Computed values

formula & system & theory & remark & result \\
\hline
a-In–Ga–Zn–O with cation ratio In:Ga:Zn = 1:3:2 & O atom (bonded to 1 In and 2 Ga; 2.81 Å from the defect) at an O vacancy holding one H (charge +1; as H on metal; the missing O was bonded to 3 Ga; nearest metals Ga at 1.8 Å, Ga at 1.8 Å, Ga at 3.3 Å, Ga at 3.4 Å and Ga at 3.4 Å) & LAK on r2SCAN geometries & such values missed their lab check; a learned potential made the glass & C_Q (e²qQ/h) of ¹⁷O 4.85 MHz \\
amorphous Ga2O3 & O atom (bonded to 3 Ga; 3.36 Å from the defect) at an O vacancy (charge +2; the missing O was bonded to 3 Ga; nearest metals Ga at 1.6 Å, Ga at 2.0 Å, Ga at 2.1 Å, Ga at 3.6 Å and Ga at 3.6 Å) & HSE06 on r2SCAN geometries & such values missed their lab check; a learned potential made the glass; includes a lasting rearrangement of the glass & C_Q (e²qQ/h) of ¹⁷O 6.82 MHz \\
amorphous In-Ga-Zn oxide (In:Ga:Zn = 1:2:1) & O atom (bonded to 1 In and 2 Ga; 3.83 Å from the defect) at an O vacancy holding two H (charge +2; as one H on metal and a hydroxyl; the missing O was bonded to 2 Ga and 1 Zn; nearest metals Ga at 1.6 Å, Zn at 2.7 Å, Ga at 2.8 Å, Ga at 2.8 Å and Ga at 3.1 Å) & LAK on r2SCAN geometries & such values missed their lab check; a learned potential made the glass; the sign means little, as η is near 1 & C_Q (e²qQ/h) of ¹⁷O -4.10 MHz \\
amorphous In-Ga-Zn oxide (In:Ga:Zn = 1:3:6) & O atom (bonded to 1 In and 3 Zn; 3.96 Å from the defect) at interstitial H (charge -1; as a hydroxyl; nearest metals Zn at 2.4 Å, In at 2.6 Å, Ga at 2.6 Å, Ga at 2.6 Å and Zn at 2.7 Å) & r2SCAN & such values missed their lab check; a learned potential made the glass; metals trap two of the electrons, and in HSE06 such forms are almost never as stable as charge +1 & C_Q (e²qQ/h) of ¹⁷O 2.86 MHz; electric-field-gradient (EFG) asymmetry η 0.34 \\
non-crystalline In-Zn oxide of metal composition In:Zn = 2:1 & O atom (neighbours Zn at 1.96 Å (which has 4 O), In at 2.10 Å (6 O), In at 2.22 Å (5 O); 2.36 Å from the defect) at an O vacancy with one H 4.4 Å away (charge -1; as H on metal; the missing O was bonded to 2 In and 2 Zn; the metals nearest to the vacant site are In at 1.8 Å, In at 2.0 Å, Zn at 2.2 Å, Zn at 3.2 Å and In at 3.5 Å) & LAK on r2SCAN geometries & such values missed their lab check; a learned potential made the glass; the structure isn't a minimum in HSE06; it may ionize in a larger cell; metals trap two of the electrons, and in HSE06 such forms are almost never as stable as charge +1 & C_Q (e²qQ/h) of ¹⁷O 4.52 MHz; electric-field-gradient (EFG) asymmetry η 0.49 \\
amorphous In-Ga-Zn oxide (In:Ga:Zn = 2:3:1) & O atom (bonded to 2 In, 1 Ga and 1 Zn at 1.90 to 2.47 Å), defect-free, quenched sample 8 & r2SCAN with semicore states & such values missed their lab check; a learned potential made the glass & C_Q (e²qQ/h) of ¹⁷O -3.09 MHz \\
amorphous InGaZnO4 of low density (5.24 g/cm³) & O atom (bonded to 2 Ga and 1 Zn; 3.36 Å from the defect) at interstitial H (charge -1; as a hydroxyl; nearest metals Zn at 2.6 Å, In at 2.7 Å, Ga at 3.4 Å, Ga at 3.5 Å and Zn at 3.6 Å) & HSE06 on r2SCAN geometries & such values missed their lab check; a learned potential made the glass; metals trap two of the electrons, and in HSE06 such forms are almost never as stable as charge +1; includes a lasting rearrangement of the glass & C_Q (e²qQ/h) of ¹⁷O 3.99 MHz \\
non-crystalline Ga-Zn oxide of metal composition Ga:Zn = 1:2 & O atom (bonded to 1 Ga and 3 Zn; 3.25 Å from the defect) at an O vacancy (charge 0; the missing O was bonded to 3 Ga; nearest metals Ga at 1.4 Å, Ga at 1.7 Å, Ga at 2.4 Å, Zn at 3.4 Å and Zn at 3.7 Å) & HSE06 on r2SCAN geometries & such values missed their lab check; a learned potential made the glass; includes a lasting rearrangement of the glass & C_Q (e²qQ/h) of ¹⁷O -2.01 MHz \\
non-crystalline In-Zn oxide of metal composition In:Zn = 1:2 & O atom (bonded to 3 In and 1 Zn at 1.97 to 2.63 Å), defect-free, quenched sample 3 & LAK on r2SCAN geometries & such values missed their lab check; a learned potential made the glass & C_Q (e²qQ/h) of ¹⁷O -2.16 MHz \\
non-crystalline Ga-Zn oxide of metal composition Ga:Zn = 1:5 & O atom (bonded to 1 Ga and 2 Zn; 1.78 Å from the defect) at interstitial H (charge -1; as a hydroxyl; nearest metals Zn at 2.5 Å, Zn at 2.5 Å, Zn at 2.8 Å, Zn at 2.9 Å and Ga at 3.0 Å) & r2SCAN & such values missed their lab check; a learned potential made the glass; metals trap two of the electrons, and in HSE06 such forms are almost never as stable as charge +1; includes a lasting rearrangement of the glass & C_Q (e²qQ/h) of ¹⁷O 3.14 MHz; electric-field-gradient (EFG) asymmetry η 0.24 \\
amorphous In-Ga-Zn oxide (In:Ga:Zn = 3:2:1) & O atom (bonded to 1 Ga and 2 Zn; 3.78 Å from the defect) at an O vacancy holding one H (charge -1; as H on metal; the missing O was bonded to 2 In and 1 Ga; nearest metals In at 1.9 Å, In at 2.1 Å, Ga at 2.4 Å, Ga at 3.3 Å and Ga at 3.4 Å) & r2SCAN & such values missed their lab check; a learned potential made the glass; it may ionize in a larger cell; metals trap two of the electrons, and in HSE06 such forms are almost never as stable as charge +1 & C_Q (e²qQ/h) of ¹⁷O 5.12 MHz; electric-field-gradient (EFG) asymmetry η 0.76 \\
non-crystalline In-Zn oxide of metal composition In:Zn = 1:1 & O atom (of a hydroxyl; neighbours In at 2.26 Å (which has 5 O), In at 2.27 Å (6 O), In at 2.37 Å (6 O); H at 0.978 Å; 0.98 Å from the defect) at interstitial H (charge +1; as a hydroxyl; nearest metals In at 2.6 Å, In at 2.7 Å, In at 2.7 Å, In at 2.8 Å and In at 2.9 Å) & HSE06 on r2SCAN geometries & such values missed their lab check; a learned potential made the glass & C_Q (e²qQ/h) of ¹⁷O -5.41 MHz; electric-field-gradient (EFG) asymmetry η 0.45 \\